DFT results

At the r2SCAN + a Boltzmann size-effect model level, D022 NbPd3 (space group I4/mmm) ((110) top surface, current along [1-11], single crystal with fully diffuse surfaces) (remark: not checked against measurements; its bulk resistivity comes from a calculation that missed its lab check) shows a thin-film resistivity at 295 K (5 nm thick) of 38.5 μΩ cm, a thin-film resistivity at 295 K (10 nm thick) of 28.0 μΩ cm and a thin-film resistivity at 295 K (20 nm thick) of 22.3 μΩ cm.

According to r2SCAN+rVV10 on rescaled rev-vdW-DF2 geometries, O in place of one Si atom in the top plane of the Ni/Si-terminated NiSi(010) surface (axes b < a < c, O relaxes off the site) (remark: the same calculation in rev-vdW-DF2 missed its lab check on pure metals; a host atom moved far off its site) has a substitution energy (O taken from gaseous H2O minus H2, Si returned to solid Si) of 0.74 eV and a segregation energy (from the like site 5.0 Å deep, negative if this site is favored) of -2.43 eV.

According to hybrid DFT (HSE06), F on O's site next to interstitial H in monoclinic ZrO2 (space group P21/c) (charge +1, spin 1/2, on the O site with 3 Zr at a mean 2.09 Å, about C1 symmetry, nucleus: Zr with 6 O at 2.11 to 2.21 Å and 1 F at 2.23 Å, with the most spin) (remark: not checked against measurements; this charge is never the stable one) has a quadrupole coupling eQVzz/h of ⁹¹Zr of -28.8 MHz and a field-gradient asymmetry η of 0.55.

According to DFT (r2SCAN), a v_O center in alpha-quartz SiO2 (space group P3221) (M_tot = 1 μ_B at q = +1, M_tot = 0 μ_B at q = 0, metastable state at q = +1) (remark: one charge is never the lowest (negative U); this method missed its lab check) has a transition level above valence band (+1/0) of 0.80 eV and a transition level below conduction band (+1/0) of 5.81 eV.

According to DFT (r2SCAN), an additional copper atom in the amorphous GeO2 matrix (average of the lowest-energy sites of the cells) (remark: not checked against measurements; a learned potential made the glass) has a transition level above valence band (+2/+1) of 1.16 eV, a transition level above valence band (+1/0) of 3.20 eV and a transition level above valence band (0/-1) of 3.25 eV.

According to DFT (r2SCAN), an O atom (neighbours Ga at 1.79 Å (which has 3 O), In at 2.08 Å (5 O), In at 2.21 Å (6 O); 2.58 Å from the defect) at an O vacancy (charge +1; the missing O was bonded to 1 In, 1 Ga and 1 Zn; nearest metals Ga at 1.8 Å, In at 2.1 Å, Zn at 2.7 Å, Zn at 3.0 Å and Ga at 3.4 Å) in amorphous InGaZnO4 (a-InGaZnO4) (remark: not checked against measurements; a learned potential made the glass; this form is never the stable one in HSE06) has an isotropic ¹⁷O hyperfine coupling of -64.0 MHz, a principal ¹⁷O hyperfine value (smallest in size) of -48.0 MHz, a principal ¹⁷O hyperfine value (middle in size) of -48.0 MHz and a principal ¹⁷O hyperfine value (largest in size) of -95.0 MHz.

At the DFT (r2SCAN) level, ordered In-for-Ga substitution (1 per 2 Ga sites) in GaN (space group P63mc) (B4 parent lattice, cell formula GaInN2, cell symmetry P3m1, total charge 0, complete (0001) planes of In, [0001] tensile test under uniaxial stress conditions) shows a true tensile stress (at 15% tensile strain) of 29.9 GPa, a true tensile stress (at 16.2% tensile strain) of 29.6 GPa and a true tensile stress (at 17.5% tensile strain) of 28.6 GPa.

At the PBEsol + Boltzmann transport with a constant mean free path level, tetragonal BaRh2P2 (space group I4/mmm) (r2SCAN-relaxed structure) (remark: the same calculation in r2SCAN missed its lab check; a component's sign depends on the scattering that is assumed) shows an ordinary weak-field Hall coefficient at 295 K (negative if electron-like) (field along a) of -1.21 ×10⁻¹⁰ m³/C, an ordinary weak-field Hall coefficient at 295 K (negative if electron-like) (field along c) of -0.745 ×10⁻¹⁰ m³/C and an ordinary weak-field Hall coefficient at 295 K (negative if electron-like) (averaged over directions) of -1.06 ×10⁻¹⁰ m³/C.

At the DFT (r2SCAN) level, an O atom (bonded to 2 In and 1 Ga at 1.86 to 2.17 Å) in amorphous In-Ga-O with In:Ga = 3:1 (quenched sample no. 4, free of defects) (remark: such values missed their lab check; a learned potential made the glass) shows a quadrupole coupling C_Q of ¹⁷O of 5.62 MHz and a field-gradient asymmetry η of 0.48.

At the scalar-relativistic CCSD(T) level, the isolated neutral Sc–Cu diatomic system (zero of energy at infinitely separated atoms, lowest electronic state obtained) (remark: not checked against measurements) shows an interaction energy (0.2 Å apart) of 11236.5 eV, an interaction energy (0.3 Å apart) of 4394.8 eV, an interaction energy (0.35 Å apart) of 2975.5 eV, an interaction energy (0.4 Å apart) of 2110.3 eV, an interaction energy (0.45 Å apart) of 1541.6 eV and an interaction energy (0.5 Å apart) of 1101.3 eV.

According to harmonic transition-state theory on r2SCAN+rVV10//rev-vdW-DF2, the loss of one H atom from adsorbed CH2 to the Rh(111) surface, leaving CH* and H* (remark: the same calculation in rev-vdW-DF2 missed its lab check on barriers; the slab's lower magnetic state isn't used) has a log10 of the forward rate constant in s⁻¹ (200 °C) of 13.0, a log10 of the forward rate constant in s⁻¹ (300 °C) of 13.1, a log10 of the forward rate constant in s⁻¹ (400 °C) of 13.1 and a log10 of the backward rate constant in s⁻¹ (300 °C, per site at unit coverages) of 7.1.

According to r2SCAN+rVV10, the reaction SnH4(g) → SnH3* + H* (dissociative adsorption) at neighbouring atoms of two dimers in one row (bare Si and bare Si) on otherwise hydrogen-terminated Si(001) 2x1 surface (slab model with a 2.36 nm² lateral cell) (remark: this method missed its lab check on barriers; no saddle was found; the barrier from the intact adsorbed state is unknown) has an activation barrier (from the start of the path) of 0.00 eV.

At the rev-vdW-DF2 level, MoCl adsorbed on the Mo(110) surface precovered with 7.1 × 10^14 N atoms/cm² (slab area 1.12 × 10⁻¹⁴ cm² per cell) shows a net Bader charge on the adsorbate of 0.76 e, a work function change on adsorption of -0.05 eV and a highest harmonic wavenumber of the adsorbate of 416 cm-1.

At the ωB97M-V//PBE0-D3(BJ) level, gaseous Fe(C2H4)(CO)4 shows a ground-state spin multiplicity of 1.

According to r2SCAN+rVV10, wurtzite AlN with Gd on 16.7% of the cation sites ((0001) film at 0% biaxial strain, one quasi-random Al40Gd8N48 cell) (remark: not checked against measurements) has a lattice constant a of 3.227 Å and a lattice constant c of 5.106 Å.

At the r2SCAN+rVV10 level, polar Pca2₁ Hf0.5Zr0.5O2 containing Sb on 18.8% of cation sites together with compensating O-site vacancies on 4.69% of O sites (no applied stress, one quasirandom Hf13Zr13Sb6O61 supercell, single-domain homogeneous reversal by way of the T phase (P4_2/nmc)) (remark: not checked against measurements; the tetragonal structure is distorted; the reversed state isn't stable) shows a barrier to reach the tetragonal phase of 47.6 meV per formula unit.

At the r2SCAN + Boltzmann transport with a constant mean free path level, MgCuSn (space group F-43m) (r2SCAN structure) (remark: this method missed its lab check) shows an ordinary weak-field Hall coefficient at 295 K (negative if electron-like) of 1.93 ×10⁻¹⁰ m³/C.

According to HISS, an O vacancy with 2 N in place of 2 O beside it near the interface of amorphous SiO2 on amorphous InGaZnO4 (a-InGaZnO4 side of interface 1, d = 1.3 Å) (remark: one site in one model; includes a wider rearrangement of the stack; an unsure charge correction; the same calculation in HSE06 missed its lab check) has a transition level above valence band of amorphous InGaZnO4 (+2/0) of 2.47 eV.

At the transition-state theory on HSE06-D3(BJ)//r2SCAN+rVV10 level, the reaction [C4H7O2]* + HfCp(NMe2)3 → NMe2* + [C4H7O2]Hf(C5H5)(NMe2)2* (HfCp(NMe2)3 = (cyclopentadienyl)tris(dimethylamido)hafnium) at a full inhibitor layer of butanoic acid (bound by nPrCOOH + OH* → C4H7O2* + H2O; 5.0 per nm²), less one molecule per cell, on amorphous HfO2 with 6.7 OH/nm² (in-plane cell area 1.19 nm², pressure of the gas 10 Pa) (remark: not checked against measurements; from a constrained structure, not a true saddle; one patch of a glass that a learned potential made; with estimated vibrations) shows a log10 of the rate constant of the reaction from the adsorbed state in s⁻¹ (250 °C) of -30.5.

At the rev-vdW-DF2 with HSE06 band edges level, a Sr_Ge center in Ge-I (using elemental reference phases for the atomic chemical potentials) (remark: an unsure finite-size correction; not converged with the cell's size; not checked against measurements) shows a formation energy with Fermi level in mid gap of 1.34 eV and a most stable charge with Fermi level in mid gap of -2 e.

According to CCSD(T)//ωB97X-D3(BJ), dissociative ionization of gas-phase SiFCl2Br by electron impact to give SiFClBr⁺ + Cl + 2e⁻ (remark: not checked against measurements) has a thermochemical threshold energy at 0 K of 12.75 eV.

At the PBE0-D3(BJ)//ωB97X-D3(BJ) level, gaseous RhCl3 (name: rhodium trichloride) (remark: not checked against measurements; a ground state's spin is unsure; not a one-electron transition, so may not be a spectrum's first strong band) shows an anion vertical detachment energy of 4.58 eV.

At the rev-vdW-DF2 level, free-standing single layer of 1T-PtSe2 with one adsorbed antimony atom (remark: such values missed their lab check) shows a transition level above valence band (+1/0) of 0.22 eV, a transition level below conduction band (+1/0) of 1.09 eV, a transition level relative to the vacuum level (+1/0) of -5.64 eV, a transition level above valence band (0/-1) of 0.69 eV, a transition level below conduction band (0/-1) of 0.62 eV and a transition level relative to the vacuum level (0/-1) of -5.17 eV.

According to transition-state theory on optB88-vdW//r2SCAN+rVV10, the reaction Hf(NMe2)4 → C8H23HfN4* + H* (by C-H scission; Hf(NMe2)4 = tetrakis(dimethylamido)hafnium) at a full inhibitor layer of hexanethiol (bound by HexSH → C6H13S* + ½ H2; 5.7 per nm²), less one molecule per cell, on clean Ru(0001) (in-plane cell area 1.57 nm², pressure of the gas 10 Pa) (remark: not checked against measurements; from a constrained structure, not a true saddle; with estimated vibrations) has a Arrhenius activation energy of the reaction from the adsorbed state (250 °C) of 4.18 eV, a log10 of the rate constant of the reaction from the adsorbed state in s⁻¹ (250 °C) of -31.6 and a log10 of the reaction probability per collision (250 °C) of -42.5.